Calculated properties

Formula	System	Theory	Remark	Result
gaseous Rh(thd)	name: (2,2,6,6-tetramethyl-3,5-heptanedionato)rhodium	ωB97X-D3(BJ)	a ground state's spin is unsure	charge on the Rh atom from Hirshfeld population analysis (HPA) 0.25 e; Hirshfeld charge on the 2,2,6,6-tetramethyl-3,5-heptanedionato ligand -0.25 e
InGaZnO4 (amorphous, low density, 5.24 g/cm³)	O atom (bonded to 1 In, 1 Ga and 1 Zn at 1.80 to 2.11 Å), defect-free, melt-quenched sample 4	LAK on r2SCAN geometries	such values missed their lab check; a learned potential made the glass	¹⁷O quadrupolar coupling constant C_Q 4.31 MHz
bare Cu(100)	ordered monolayer of the phosphonic acid C6H7O3P (R-PO(OH)2 → RPO3* + H2, R = phenyl), 4.51 molecules per nm², 2 per cell	BEEF-vdW on rev-vdW-DF2 geometries	this kind of calculation missed its lab check; such changes were mostly too negative	change in work function after coating (Δφ) 0.10 eV
gas-phase dissociation YCl2(SMe)⁺ → YCl(SMe)⁺ + Cl	-	ωB97M-V//ωB97X-D3(BJ)	not checked against measurements	dissociation energy at 0 K 2.89 eV
Sn-doped SiGe (F-43m, 6.25% of Ge sites substituted, 1.5×10²¹ cm⁻³)	ordered alloy, neutral dopants in a periodic supercell, undoped r2SCAN lattice parameters, -43m site symmetry	r²SCAN	not checked against measurements	mean NN distance dNN of Sn 2.533 Å; displacement Δr of Sn relative to the host lattice site 0.00 Å; mean undoped-host bond length at the substitution site 2.402 Å
α-cristobalite SiO2(101) with 4.9 single silanols per nm²	N atom (in a molecule with no bond to the surface; bonded to 2 C and Si; accepting an H bond from O; one of 2 alike) of intact adsorbed SiH2(NEt2)2, coverage 0.61 per nm²	HSE06 ΔSCF on r2SCAN+rVV10 geometries	its lab check passed, but had no case like this	N 1s binding energy (referenced to the vacuum level of the adsorbate-free surface, calibrated to one measured line) 404.25 eV
Ce-substituted Pca2₁ ZrO2, 6.25% of cation sites	coherently strained (001) film, +3% biaxial, disorder represented by one Zr30Ce2O64 quasirandom cell, single ferroelectric domain, 1-axis long, 3-axis parallel to the fluorite-referenced polarization	r²SCAN	not checked against measurements	e33 -2.66 C/m²; e31 -4.51 C/m²; e32 -2.67 C/m²; e15 -0.79 C/m²; e24 0.31 C/m²
perovskite SrHfO3 containing 1 Sr vacancy and 2 interstitial H per 8 formula units	unstressed, most stable arrangement identified, Pm space group, pseudo-cubic notation with a ≤ b ≤ c	PBEsol on r2SCAN+rVV10 geometries	this method missed its lab check	a-axis high-frequency permittivity ε∞ 4.34; high-frequency dielectric constant along b 4.35; ε^∞_cc 4.19
pair of neutral Na and Ti atoms in vacuum	lowest electronic state found, unrestricted calculation	scalar-relativistic MP2	unlike r2SCAN's	net number of unpaired electrons at 1 Å 1
defect-free O site near the all-amorphous interface of HfO2 on InGaZnO4	0.0 Å into the amorphous HfO2 from interface 1, total charge +1, reaction: O-H → H on another O, sought towards the channel's middle	HISS	one path at one site in one model; may include a change elsewhere in the stack; not checked against measurements	energy barrier from the initial state to the transition state 0.47 eV; reverse barrier 0.37 eV; energy of reaction (final minus initial state) 0.10 eV
the aqueous cleavage of the Si-Si bond of SiHF-Si on an edge of a ten-atom cage cut from silicon and capped with H, as on a (100) face (a cluster model of silicon) by HF2⁻	3 further explicit waters, etchant at 1 mol/L, associative path	LC-ωPBE-D3(BJ)/SMD//B3LYP-D4	this method missed its lab check	Gibbs energy change ΔG for forming the prereaction complex from the separated reactants at 25 °C 24.9 kJ mol⁻¹; relative Gibbs energy of the intermediate adduct (25 °C, separated reactants taken as zero) 17.1 kJ mol⁻¹; Gibbs energy of the second transition state relative to the separated reactants (Si-F forms, Si-Si breaks and 2 H transfers, 25 °C) 90.6 kJ/mol; G(product complex) − G(separated reactants) at 25 °C -69.7 kJ mol⁻¹
elementary step SiCl2CH3* → CH3* + SiCl2* on the Ru/Si-terminated (110) surface of RuSi in the CsCl structure type	-	harmonic transition-state theory on RPBE//rev-vdW-DF2	-	log10 of the rate constant of the forward reaction in s⁻¹ at 200 °C -0.5; log10 of the rate constant of the forward reaction in s⁻¹ at 300 °C 1.8; log10 of the rate constant of the forward reaction in s⁻¹ at 400 °C 3.3; log10 of the reverse reaction rate per site in s⁻¹ at unit coverages and 300 °C 7.4